{"compound": "a-InGaZnO4", "system": "Ga atom (bonded to 5 O; to 4 O without the defect; 2.34 Å from the defect) at an O vacancy holding one H (charge +1; as H on metal; the missing O was bonded to 1 In, 2 Ga and 1 Zn; nearest metals Ga at 1.8 Å, Zn at 2.1 Å, In at 2.3 Å, Ga at 2.3 Å and Ga at 3.4 Å)", "method": "HSE06 on r2SCAN geometries", "remark": "such values missed their lab check; a learned potential made the glass", "⁷¹Ga quadrupolar coupling constant C_Q [MHz]": 34.0}
{"compound": "Co-doped polar orthorhombic ZrO2 (Pca2₁) with Co on 9.38% of cation sites and charge-compensating vacancies on 4.69% of O sites", "system": "σ = 0, Zr29Co3O61 SQS (one configuration), monodomain, direction 1 = longest axis, direction 3 = +P defined from the fluorite structure", "method": "PBEsol", "remark": "not checked against measurements; the gap is narrow, which makes responses unsure", "piezoelectric tensor component d33 [pm/V]": -1.1, "piezoelectric tensor component d31 [pm/V]": 0.7, "piezoelectric tensor component d32 [pm/V]": -3.1, "piezoelectric tensor component d15 [pm/V]": -0.5, "piezoelectric tensor component d24 [pm/V]": 10.9, "effective piezoelectric coefficient d33,f of a clamped film along c [pm/V]": -2.08}
{"compound": "the reaction Ir(CH2CHCH2)* + O* → Ir(CH2CHCH)* + OH* on Ir(211)", "method": "rev-vdW-DF2", "length of the breaking C-H bond in the transition state [Å]": 1.36, "forming H-O bond distance at the TS [Å]": 1.24, "ν_imag of the transition state (magnitude, slab frozen) [cm-1]": 1418, "net Bader charge of the adsorbate at the transition state [e]": -0.58, "ΔE_ZPE‡ for the forward reaction [eV]": -0.15}
{"compound": "α-cristobalite SiO2(101) with 4.9 single silanols per nm²", "system": "band of the Si-O stretch of O bonded to Mo and Si (mixed with the Mo-O stretch of O bonded to Mo and Si; motion of the slab's own bonds; one mode per cell) at the reacting site after the step O-H* + MoOCl4 → O-MoOCl3* + HCl, 1.6 nm² cell", "method": "PBEsol", "remark": "such values missed their lab check in r2SCAN+rVV10; the product may have lower forms", "harm. freq. [cm-1]": 946}
{"compound": "gas-phase dissociative electron attachment e⁻ + SiH(OEt)3 → SiH(OEt)2⁻ + OEt", "method": "PBE0-D3(BJ)//ωB97X-D3(BJ)", "remark": "not checked against measurements; a structure keeps a stray imaginary mode", "thermodynamic energy threshold E_thr at 0 K [eV]": 3.68}
{"compound": "single-atom Ni on a free-standing graphene monolayer with a 4-atom vacancy (central C + 3 first neighbours)", "method": "r2SCAN+rVV10", "remark": "not checked against measurements; the atom falls into the opening, which then holds it; a hop in from further out wasn't calculated; leaving the opening costs more", "energy barrier for passing through the monolayer from the landing site [eV]": 0.00}
{"compound": "Y2CH2", "space_group": "#164", "system": "after r2SCAN structural relaxation", "method": "HSE06", "remark": "its Fermi surface is small, so slight doping could change this greatly", "resistivity–mean free path product for transport along a, constant-λ approximation [×10⁻¹⁶ Ω m²]": 351, "(ρ₀λ)_c, constant mean free path [×10⁻¹⁶ Ω m²]": 253, "constant-mean-free-path ρλ (harmonic mean over the three principal axes) [×10⁻¹⁶ Ω m²]": 311}
{"compound": "amorphous In-Ga-Zn oxide (In:Ga:Zn = 1:3:6)", "system": "O atom (bonded to 1 In and 3 Zn; 2.68 Å from the defect) at an O vacancy holding two H (charge 0; as two H on metals; the missing O was bonded to 1 In, 1 Ga and 2 Zn; nearest metals Ga at 1.8 Å, Zn at 1.8 Å, Zn at 2.5 Å, In at 2.9 Å and Zn at 3.5 Å)", "method": "r2SCAN", "remark": "not checked against measurements; a learned potential made the glass; includes a lasting rearrangement of the glass; with the core hole its sign may differ", "initial-state O 1s binding energy relative to the average for oxygen in the defect-free film [eV]": -0.12, "change in the atom's initial-state O 1s binding energy on introducing the defect [eV]": -0.59}
{"compound": "the gas-phase dissociation V(SH)3⁺ → V(SH)2 + SH⁺", "method": "ωB97M-V//ωB97X-D3(BJ)", "remark": "not checked against measurements; unsure, as CCSD(T) disagrees", "dissociation energy (T = 0 K) [eV]": 4.68}
{"compound": "TiN (100), bare", "system": "RuO4 adsorbed on a full inhibitor layer of butylamine (bound by BuNH2 → C4H10N* + ½ H2; 5.6 per nm²), less one molecule per cell,, in-plane cell area 1.78 nm²", "method": "transition-state theory on rev-vdW-DF2//r2SCAN+rVV10", "remark": "not checked against measurements; the adsorbed precursor has a lower state, perhaps behind a barrier; with estimated vibrations", "activation energy of non-dissociative desorption at 250 °C (Arrhenius) [eV]": 2.60, "log10 of the first-order rate constant for molecular desorption in s⁻¹ at 150 °C": -13.3, "log10 of the first-order rate constant for molecular desorption in s⁻¹ at 250 °C": -7.3, "log10 of the first-order rate constant for molecular desorption in s⁻¹ at 350 °C": -3.3}
{"compound": "pair of neutral F and Mo atoms in vacuum", "system": "lowest state found, impact parameter b = 0, vs. E_cm", "method": "scalar-relativistic ωB97M-V", "remark": "not checked against measurements", "r_min at 1000 eV [Å]": 0.4551, "r_min at 3000 eV [Å]": 0.2976}
{"compound": "alpha-Ga2O3", "space_group": "R-3c", "system": "Zr on Ga's site, charge +1, no free-carrier scattering, 1e20 defects/cm³", "method": "HSE06 (partly with r2SCAN force constants) + T-matrix and Boltzmann transport", "remark": "the same calculation in r2SCAN missed its lab check on dopants that give free carriers; the defect's scattering is probably a little low", "mean phonon-defect scattering rate τ⁻¹ at 1.5 THz from the force-constant perturbation V_K alone [ns⁻¹]": 0.46, "mean phonon-defect scattering rate τ⁻¹ at 2 THz from the force-constant perturbation V_K alone [ns⁻¹]": 1.7, "mean phonon-defect scattering rate τ⁻¹ at 3 THz from the force-constant perturbation V_K alone [ns⁻¹]": 16, "mean phonon-defect scattering rate τ⁻¹ at 4 THz from the force-constant perturbation V_K alone [ns⁻¹]": 57, "mean phonon-defect scattering rate τ⁻¹ at 6 THz from the force-constant perturbation V_K alone [ns⁻¹]": 29, "mean phonon-defect scattering rate τ⁻¹ at 8 THz from the force-constant perturbation V_K alone [ns⁻¹]": 89}
{"compound": "gaseous Hhfac", "system": "10 Pa in 100 Pa of N2, Hhfac: hexafluoroacetylacetone (enol), hfac: hexafluoroacetylacetonate", "method": "unimolecular rate theory on CCSD(T)//PBE0-D3(BJ)", "remark": "the same calculation in ωB97M-V missed its lab check on main-group rates; faster routes may be missing", "decadic logarithm of the maximum total rate coefficient for single-step unimolecular decomposition in s⁻¹ at 100 °C": -32.5, "decadic logarithm of the maximum total rate coefficient for single-step unimolecular decomposition in s⁻¹ at 200 °C": -21.2, "decadic logarithm of the maximum total rate coefficient for single-step unimolecular decomposition in s⁻¹ at 300 °C": -13.8, "decadic logarithm of the maximum total rate coefficient for single-step unimolecular decomposition in s⁻¹ at 400 °C": -8.6, "lower bound on the temperature at which the total one-step unimolecular decomposition rate reaches 0.01 s⁻¹ [°C]": 590}
{"compound": "bare Ru(0001)", "system": "reaction Ru(cymene)(chd) → C16H21Ru* + H* (by C-H scission; Ru(cymene)(chd) = (1,3-cyclohexadiene)(p-cymene)ruthenium) at a full inhibitor layer of acetylacetone (enol) (bound by Hacac → C5H7O2* + ½ H2; 2.5 per nm²), less one molecule per cell,, 1.57 nm² cell", "method": "r2SCAN+rVV10", "remark": "not checked against measurements; a spectator ligand has slipped on or left its metal; other bonds change too", "final-state energy with products adsorbed, relative to reactants at infinite separation [eV]": -0.92}
{"compound": "the reaction Cu(P(CH3)3)(acac)* → Cu(CH3C(O)CHC(CH2)O)(P(CH3)3)* + H* on Al-terminated θ-CuAl2(001)", "system": "acac: acetylacetonate", "method": "r2SCAN+rVV10//rev-vdW-DF2", "remark": "the same calculation in rev-vdW-DF2 missed its lab check; a reactant or product has no intact minimum", "transition-state level on the energy profile, with the gas-phase reactant as zero [eV]": -2.16}
{"compound": "Ru(OH)* + H* → Ru* + H2O* on an Al-terminated RuAl(100) slab", "method": "RPBE//rev-vdW-DF2", "remark": "this method puts whole depositions too far uphill", "reaction energy at infinite separation of the adsorbed species [eV]": 0.57}
{"compound": "CH2CHCH2* + O* → CH2CHCH* + OH* step on the (110) surface of Mo", "method": "RPBE//rev-vdW-DF2", "energy barrier measured from the isolated adsorbed reactants [eV]": 1.41}
{"compound": "unsupported (111) nanosheet comprising 5 cationic layers of m-HfO2 (P21/c)", "system": "O adatoms bound as peroxide, 4 per 49 Å² on each surface", "method": "r2SCAN+rVV10", "remark": "not checked against measurements", "interlayer spacing between cation layers 1 and 2 (numbered from the surface, averaged over both faces) [Å]": 2.837, "interlayer spacing between cation layers 2 and 3 (numbered from the surface, averaged over both faces) [Å]": 2.822}
{"compound": "substitutional defect Na_W in an unsupported 2H-WS2 sheet one monolayer thick", "method": "HSE06", "remark": "such sites, shapes and spins missed their lab check", "nearest-neighbor Na–S distance in charge state -1 [Å]": 2.59, "Na Bader charge, charge state -1 [e]": 0.81, "overall spin moment when the charge is -2 [μB]": 1, "nearest-neighbor Na–S distance in charge state -2 [Å]": 2.57, "Na Bader charge, charge state -2 [e]": 0.81}
{"compound": "a free-standing (0001) film of 8 cation layers cut from α (corundum, R-3c) Al2O3", "system": "indexed on a 4.8 × 4.8 × 13.0 Å cell, with 3 H2O taken up on each face per 20 Å² cell", "method": "r2SCAN+rVV10", "remark": "not checked against measurements", "average metal–H2O bond length of surface μ_1-H2O [Å]": 2.02, "avg. H2O Bader charge (at the surface, bound to 1 cation) [e]": -0.06}
{"compound": "Li3Ga2", "space_group": "R-3m", "system": "r2SCAN structure", "method": "LAK", "ballistic-limit conductance per cross-sectional area, current crossing the (0001) plane [×10¹⁵ S/m²]": 0.428, "ballistic-limit conductance per cross-sectional area, current crossing the (10-10) plane [×10¹⁵ S/m²]": 0.501, "ballistic-limit conductance per cross-sectional area, current crossing the (11-20) plane [×10¹⁵ S/m²]": 0.498, "ballistic-limit conductance per cross-sectional area, current crossing the (10-11) plane [×10¹⁵ S/m²]": 0.486}
{"compound": "amorphous Ga-Zn-O with Ga:Zn = 1:1", "system": "Zn atom (neighbours O at 1.84, 1.91 and 2.05 Å; nearest metal Zn at 2.87 Å; 2.02 Å from the defect) at an O vacancy (charge +1; the missing O was bonded to 2 Ga and 2 Zn; nearest metals Ga at 1.7 Å, Zn at 2.0 Å, Ga at 2.5 Å, Zn at 2.7 Å and Zn at 2.9 Å)", "method": "HSE06 on r2SCAN geometries", "remark": "a learned potential made the glass; this form is never the stable one in HSE06", "s-orbital spin population in the atom's PAW sphere [electrons]": 0.015, "n_p↑ − n_p↓ within the atomic PAW sphere [electrons]": 0.029, "d-orbital spin population in the atom's PAW sphere [electrons]": 0.012}
{"compound": "bare NiSi(010), in the setting Pnma, whose b is the shortest axis", "system": "surface Si atom (bonded to 4 Ni and Si, and to Cl and Zr of the adsorbate; level with the adsorbate-free surface's top heavy atom) beside intact adsorbed ZrCl4, coverage 0.89 per nm²", "method": "r2SCAN on r2SCAN+rVV10 geometries", "remark": "the thin slab distorts; the surface is metastable, as it has a lower form; a bond of the surface opens", "ground-state Bader charge of Si [e]": 0.64, "Bader atomic charge q(Si) in the core-hole final state, hole charge counted [e]": -0.16}
{"compound": "single nitrogen solute atom on a substitutional site 2.4 Å below the (111) surface of aluminum", "system": "relaxed N position: off-site", "method": "r2SCAN+rVV10 on rescaled rev-vdW-DF2 geometries", "remark": "the same calculation in rev-vdW-DF2 missed its lab check on pure metals; metastable, as a structure with a displaced host atom lies lower", "E_subst for N replacing Al, with μ(N) = E(NH3, gas) − (3/2)E(H2, gas) and μ(Al) = E(solid Al) per atom [eV]": 1.11, "ΔE_seg (this site minus the equivalent site at 4.7 Å depth) [eV]": -0.04}
{"compound": "free-standing defect-free H-phase MoS2 monolayer with one Ru adatom, at 6% biaxial tensile strain", "method": "RPBE on r2SCAN+rVV10 geometries", "remark": "the same calculation in r2SCAN+rVV10 missed its lab check; may not be converged", "transition-state energy relative to the isolated atom, for passage through the sheet [eV]": -1.92}
{"compound": "atomic I adsorbed on Si/Ti-terminated C54-TiSi2(131) (axes a < b < c)", "method": "detailed balance with unit sticking on optB88-vdW//rev-vdW-DF2", "remark": "the same calculation in rev-vdW-DF2 missed its lab check on binding energies", "log10(k_des/s⁻¹) at 200 °C": -20.1, "log10(k_des/s⁻¹) at 300 °C": -14.2, "log10(k_des/s⁻¹) at 400 °C": -10.0}
{"compound": "gas-phase reaction SiCl3(CH2CH2CH3) + Si(OH)2(OSiH3)2 → Si(OH)(OSiH3)2(OSiCl2(CH2CH2CH3)) + HCl", "system": "second reactant: a molecular model of a geminal silanol; surface modeled: silica", "method": "r2SCAN-D4//ωB97X-D3(BJ)", "remark": "not checked against measurements", "ΔH_rxn at 298 K [kJ/mol]": -39.2}
{"compound": "W", "space_group": "#229", "system": "In solute atom at an W lattice site, coherent TB on (112),", "method": "RPBE on r2SCAN geometries", "remark": "not checked against measurements", "segregation energy at the site closest to the fault plane (negative = bound) [eV]": -0.149, "ΔE_seg (most favorable site near the fault, negative = segregation favored) [eV]": -0.332}
{"compound": "gaseous V(O)Me", "system": "name: methyloxovanadium", "method": "B2GP-PLYP-D3(BJ)//ωB97X-D3(BJ)", "remark": "not checked against measurements; spin-contaminated", "IE_v [eV]": 8.32}
{"compound": "Al adatom on the Al/Ru-terminated (112) surface of Os2Al3-type Ru2Al3", "system": "without reconstruction, thermodynamically most stable termination", "method": "RPBE", "remark": "the same calculation in r2SCAN missed its lab check on pure metals' adatoms; this ideal face wouldn't be stable in equilibrium; uses lower magnetic states in which it wasn't relaxed", "migration barrier parallel to [-110] [eV]": 0.74}
{"compound": "NiAl", "space_group": "Pm-3m", "system": "C trapped at a vacancy of Ni", "method": "RPBE on rescaled r2SCAN geometries", "remark": "not checked against measurements", "log10 of the vacancy concentration per host atom required to trap 50% of the C at 100 °C": -5.9, "log10 of the vacancy concentration per host atom required to trap 50% of the C at 400 °C": -3.5, "log10 of the vacancy concentration per host atom required to trap 50% of the C at 800 °C": -2.4}
{"compound": "an O vacancy near the interface of amorphous SiO2 on amorphous InGaZnO4 (model 2)", "system": "2.1 Å into the amorphous InGaZnO4 from interface 2, at a site bonded to 1 Ga + 2 In + 1 Zn", "method": "HSE06", "remark": "one site in one model; a metastable level; the glass itself may hold the carrier; a charge may be bound only by the small cell; this method missed its lab check", "(+1/0) charge transition level above the VBM of amorphous InGaZnO4 [eV]": 2.60, "CTL (+1/0) depth below the a-InGaZnO4 CBM [eV]": 0.02, "(+1/0) charge transition level above the VBM of amorphous SiO2 [eV]": 3.34, "CTL (+1/0) depth below the a-SiO2 CBM [eV]": 4.13}